DFT-HSE06 gives an Y–H defect pair (Y_Hf–H_i) in monoclinic HfO2 (charge +1, spin 1/2, about C1 symmetry, nucleus: Hf with 7 O at 2.04 to 2.23 Å, 2.14 Å from the atom with the most spin) (remark: the isotropic part lacks core polarization) an isotropic hyperfine coupling constant of ¹⁷⁷Hf of -18.2 MHz and a dipolar ¹⁷⁷Hf hyperfine coupling constant T (A∥ = a_iso + 2T) of -0.77 MHz.